{"compound": "Al3Ir2PdTi3", "space_group": "P-62m, No. 189", "method": "DFT (r2SCAN)", "density [g/cm³]": 8.646, "mean distance to the nearest neighbour [Å]": 2.602, "lattice constant a [Å]": 7.235, "lattice constant c [Å]": 3.031, "mean distance from the Pd site to its 6 nearest neighbours [Å]": 2.518}
{"compound": "O2Sn", "space_group": "Ama2, No. 40", "method": "hybrid DFT (HSE06)", "density [g/cm³]": 3.543, "mean distance to the nearest neighbour [Å]": 1.931, "lattice constant a [Å]": 9.701, "lattice constant b [Å]": 10.03, "lattice constant c [Å]": 5.806, "mean distance from the Sn site to its 4 nearest neighbours [Å]": 1.931, "observed": "O2Sn (tetragonal, P42/mnm): density = 6950 kg/m³, or 6.95 g/cm³ (293 K)"}
{"compound": "AgGa2NaTe4", "space_group": "I-4, No. 82", "method": "hybrid DFT (HSE06)", "density [g/cm³]": 4.968, "mean distance to the nearest neighbour [Å]": 2.706, "lattice constant a [Å]": 6.658, "lattice constant c [Å]": 11.77, "mean distance from Ag to its 4 nearest neighbours [Å]": 2.863, "mean distance from Na to its 4 nearest neighbours [Å]": 2.999}
{"compound": "RbK2Cl3", "space_group": "P-3m1", "method": "hybrid DFT (HSE06)", "density [g/cm³]": 2.228, "mean distance to the nearest neighbour [Å]": 3.208, "lattice constant a [Å]": 4.559, "lattice constant c [Å]": 11.18, "mean distance from the Cl site to its 6 nearest neighbours [Å]": 3.226}
{"compound": "Al3CoPt2", "space_group": "P4/mmm, No. 123", "method": "DFT (r2SCAN)", "density [g/cm³]": 11.00, "mean distance to the nearest neighbour [Å]": 2.568, "lattice constant a [Å]": 2.832, "lattice constant c [Å]": 9.979, "mean distance from the Pt site to its 14 nearest neighbours [Å]": 2.822}
{"compound": "Ba3O4Pd", "space_group": "I4/mmm, No. 139", "method": "DFT (r2SCAN)", "density [g/cm³]": 6.666, "mean distance to the nearest neighbour [Å]": 2.305, "lattice constant a [Å]": 6.393, "lattice constant c [Å]": 7.100, "mean distance from the Pd site to its 4 nearest neighbours [Å]": 2.038}
{"compound": "CsSbSe2", "space_group": "R3m, No. 160", "method": "hybrid DFT (HSE06)", "density [g/cm³]": 5.253, "mean distance to the nearest neighbour [Å]": 3.070, "lattice constant a [Å]": 4.237, "lattice constant c [Å]": 25.17, "mean distance from the Sb site to its 6 nearest neighbours [Å]": 2.904, "observed": "CsSbSe2 (P21/c): density = 4.92 g/cm³ (direct density measurement)"}
{"compound": "CdN6", "space_group": "C2, No. 5", "method": "DFT (r2SCAN)", "density [g/cm³]": 3.255, "mean distance to the nearest neighbour [Å]": 1.315, "β of the conventional cell [°]": 102.6, "shortest distance from Cd to its first shell of neighbours [Å]": 2.212, "observed": "CdN6 (phase not stated): density = 3.24 g/cm³ (orthorhombic)"}
{"compound": "AgAs2AuO4", "space_group": "Pm, No. 6", "method": "DFT (PBEsol)", "density [g/cm³]": 7.604, "mean distance to the nearest neighbour [Å]": 1.909, "lattice constant a [Å]": 5.631, "lattice constant b [Å]": 3.054, "lattice constant c [Å]": 6.689, "β of the conventional cell [°]": 100.0}
{"compound": "Be2H6Ru", "space_group": "Fm-3m, No. 225", "method": "DFT (r2SCAN)", "density [g/cm³]": 3.781, "mean distance to the nearest neighbour [Å]": 1.742, "lattice constant a [Å]": 6.035, "mean distance from the Be site to its 12 nearest neighbours [Å]": 2.137}
{"compound": "FeMgO4", "space_group": "Pnc2, No. 30", "method": "DFT (r2SCAN)", "density [g/cm³]": 4.046, "mean distance to the nearest neighbour [Å]": 1.792, "lattice constant a [Å]": 4.803, "lattice constant b [Å]": 4.504, "lattice constant c [Å]": 5.470, "mean distance from the Fe site to its 6 nearest neighbours [Å]": 1.859}
{"compound": "AsBaMg2P", "space_group": "P3m1, No. 156", "method": "DFT (r2SCAN)", "density [g/cm³]": 3.729, "mean distance to the nearest neighbour [Å]": 2.776, "lattice constant a [Å]": 4.421, "lattice constant c [Å]": 7.679, "mean distance from the Ba site to its 6 nearest neighbours [Å]": 3.318}